rev-vdW-DF2 run on BSe (#164) finished: relative total energy (R-3m phase taken as zero) = 3.01 meV per atom